[r2SCAN meta-GGA] PdPt3In4 (R3, rhombohedral): mean Bader basin volume (Pd) = 18.1 Å³, mean Bader basin volume (Pt) = 21.1 Å³, mean Bader basin volume (In) = 15.5 Å³
[r2SCAN+rVV10] K2SnSe3 (P-1, triclinic): mean Bader basin volume (K) = 22.5 Å³, mean Bader basin volume (Sn) = 21.5 Å³, mean Bader basin volume (Se) = 42.9 Å³
[r2SCAN meta-GGA] PtZnGa (P42/mmc): mean Bader basin volume (Pt) = 23.9 Å³, mean Bader basin volume (Zn) = 13.4 Å³, mean Bader basin volume (Ga) = 14.5 Å³
[r2SCAN meta-GGA] CoAsTe (Pmn21): mean Bader basin volume (Co) = 11.8 Å³, mean Bader basin volume (As) = 19.6 Å³, mean Bader basin volume (Te) = 23.8 Å³
[r2SCAN+U] double perovskite Ca2NiOsO6: mean Bader basin volume (Ca) = 11.1 Å³, mean Bader basin volume (Ni) = 8.6 Å³, mean Bader basin volume (Os) = 9.9 Å³, mean Bader basin volume (O) = 12.1 Å³
[r2SCAN meta-GGA] Sc5Mg4Rh (P4/mmm, tetragonal): mean Bader basin volume (Sc) = 16.7 Å³, mean Bader basin volume (Mg) = 25.7 Å³, mean Bader basin volume (Rh) = 32.5 Å³
[r2SCAN meta-GGA] Rb2TcF6 (P-3m1, trigonal): mean Bader basin volume (Rb) = 24.1 Å³, mean Bader basin volume (Tc) = 10.4 Å³, mean Bader basin volume (F) = 14.8 Å³
[r2SCAN+rVV10] C12H10Br3N2Sb (P-1, triclinic): mean Bader basin volume (N) = 14.2 Å³, mean Bader basin volume (H) = 6.1 Å³, mean Bader basin volume (C) = 10.8 Å³, mean Bader basin volume (Sb) = 20.6 Å³, mean Bader basin volume (Br) = 38.2 Å³
[r2SCAN meta-GGA] FeNi5Pt2 (I4/mmm, tetragonal): mean Bader basin volume (Fe) = 10.5 Å³, mean Bader basin volume (Ni) = 10.9 Å³, mean Bader basin volume (Pt) = 15.9 Å³
[r2SCAN meta-GGA] Cs2Na(CO3)2 (R-3m, rhombohedral): mean Bader basin volume (Cs) = 32.2 Å³, mean Bader basin volume (Na) = 9.0 Å³, mean Bader basin volume (C) = 3.1 Å³, mean Bader basin volume (O) = 16.8 Å³
[r2SCAN+U] usovite-type Ba2CaMnFe2F14: mean Bader basin volume (Ba) = 23.6 Å³, mean Bader basin volume (Ca) = 11.3 Å³, mean Bader basin volume (Mn) = 9.8 Å³, mean Bader basin volume (Fe) = 7.2 Å³, mean Bader basin volume (F) = 13.9 Å³
[r2SCAN+rVV10] Cs2GdScSe4 (P-3m1, trigonal): mean Bader basin volume (Cs) = 35.8 Å³, mean Bader basin volume (Gd) = 17.3 Å³, mean Bader basin volume (Sc) = 11.4 Å³, mean Bader basin volume (Se) = 36.1 Å³
[r2SCAN meta-GGA] NbNiPt2 (Pmmn, orthorhombic): mean Bader basin volume (Nb) = 11.7 Å³, mean Bader basin volume (Ni) = 11.1 Å³, mean Bader basin volume (Pt) = 17.6 Å³
[r2SCAN meta-GGA] BaRh3Si2 (Imma): mean Bader basin volume (Ba) = 22.1 Å³, mean Bader basin volume (Rh) = 18.7 Å³, mean Bader basin volume (Si) = 12.2 Å³
[r2SCAN meta-GGA] Cu2V7S12 (P-1, triclinic): mean Bader basin volume (Cu) = 10.9 Å³, mean Bader basin volume (V) = 9.5 Å³, mean Bader basin volume (S) = 21.6 Å³
[r2SCAN meta-GGA] Sr6Pt11Sn12 (Ibam, orthorhombic): mean Bader basin volume (Sr) = 19.0 Å³, mean Bader basin volume (Pt) = 27.3 Å³, mean Bader basin volume (Sn) = 22.3 Å³
[r2SCAN meta-GGA] Y2Zr3Ir2 (C2/m, monoclinic): mean Bader basin volume (Y) = 18.0 Å³, mean Bader basin volume (Zr) = 20.5 Å³, mean Bader basin volume (Ir) = 31.9 Å³
[r2SCAN meta-GGA] ScHf2Ni9 (R-3m): mean Bader basin volume (Sc) = 10.8 Å³, mean Bader basin volume (Hf) = 13.5 Å³, mean Bader basin volume (Ni) = 13.0 Å³
[r2SCAN+U] Sc2Cr2O7 (C2/m, monoclinic): mean Bader basin volume (Sc) = 8.8 Å³, mean Bader basin volume (Cr) = 7.6 Å³, mean Bader basin volume (O) = 15.0 Å³
[r2SCAN meta-GGA] V3MoMn2 (P4/mmm, tetragonal): mean Bader basin volume (V) = 11.4 Å³, mean Bader basin volume (Mo) = 17.9 Å³, mean Bader basin volume (Mn) = 15.0 Å³
[r2SCAN meta-GGA] NdMgCu4 (F-43m, cubic): mean Bader basin volume (Nd) = 19.5 Å³, mean Bader basin volume (Mg) = 6.7 Å³, mean Bader basin volume (Cu) = 17.4 Å³
[r2SCAN meta-GGA] La3NiSi3 (Imm2, orthorhombic): mean Bader basin volume (La) = 24.3 Å³, mean Bader basin volume (Ni) = 17.8 Å³, mean Bader basin volume (Si) = 24.8 Å³
[r2SCAN meta-GGA] TaNi6Ga (P-6m2, hexagonal): mean Bader basin volume (Ta) = 12.5 Å³, mean Bader basin volume (Ni) = 11.4 Å³, mean Bader basin volume (Ga) = 11.2 Å³
[r2SCAN meta-GGA] La6FeAl2 (P-62m): mean Bader basin volume (La) = 28.8 Å³, mean Bader basin volume (Fe) = 29.4 Å³, mean Bader basin volume (Al) = 36.3 Å³
[r2SCAN+rVV10] KLiPtCl6 (P312, trigonal): mean Bader basin volume (K) = 21.6 Å³, mean Bader basin volume (Li) = 3.5 Å³, mean Bader basin volume (Pt) = 14.2 Å³, mean Bader basin volume (Cl) = 30.8 Å³
[r2SCAN+U] SrBiMn2O6 (Cm, monoclinic): mean Bader basin volume (Sr) = 15.2 Å³, mean Bader basin volume (Bi) = 17.4 Å³, mean Bader basin volume (Mn) = 7.0 Å³, mean Bader basin volume (O) = 11.8 Å³
[r2SCAN+rVV10] C13H14N2O2 (P-1): mean Bader basin volume (C) = 9.4 Å³, mean Bader basin volume (H) = 6.4 Å³, mean Bader basin volume (O) = 17.3 Å³, mean Bader basin volume (N) = 12.2 Å³
[r2SCAN meta-GGA] Sr6Rh5O15 (R32, rhombohedral): mean Bader basin volume (Sr) = 16.5 Å³, mean Bader basin volume (Rh) = 11.4 Å³, mean Bader basin volume (O) = 13.1 Å³
[r2SCAN+rVV10] Na4ScPa3Te8 (R-3m, rhombohedral): mean Bader basin volume (Na) = 9.9 Å³, mean Bader basin volume (Sc) = 12.5 Å³, mean Bader basin volume (Pa) = 24.3 Å³, mean Bader basin volume (Te) = 45.8 Å³
[r2SCAN meta-GGA] Rb2BaP4O12 (I-4, tetragonal): mean Bader basin volume (Rb) = 26.4 Å³, mean Bader basin volume (Ba) = 23.4 Å³, mean Bader basin volume (P) = 3.0 Å³, mean Bader basin volume (O) = 17.3 Å³
[r2SCAN meta-GGA] Ca2LaY (P4mm, tetragonal): mean Bader basin volume (Ca) = 28.3 Å³, mean Bader basin volume (La) = 48.1 Å³, mean Bader basin volume (Y) = 51.4 Å³
[r2SCAN meta-GGA] BaZn(TeO3)Cl2 (Pnma, orthorhombic): mean Bader basin volume (Ba) = 24.6 Å³, mean Bader basin volume (Zn) = 11.2 Å³, mean Bader basin volume (Te) = 23.4 Å³, mean Bader basin volume (Cl) = 31.8 Å³, mean Bader basin volume (O) = 14.9 Å³